Calculated properties

According to r²SCAN+rVV10, CuInTeS (Cc) has an Eb (hydrogenic donor) of 5.8 meV, a donor Bohr radius of 91.2 Å and a static relative permittivity εr screening a point charge of 13.5.

At the r²SCAN with independent particles and HSE06's gap, where absorption reaches 1 per μm level, Tl3Y5O12 (R-3) (gap: HSE06, wavelength: 589, thickness: 500) (remark: by direct transitions alone, 0.39 eV above the indirect gap) shows a threshold energy hν for an absorption coefficient of 1 per micron of 3.19 eV.

At the r²SCAN+rVV10 level, CdZnS₂ (Pmc2₁) shows a magnetic moment of 0.00 μB/atom.

At the r²SCAN+U level, LiMnFeO₄ (P4₁22) shows a theoretical density of 4.28 g/cm³ and an energy relative to competing phases of 7 meV per atom.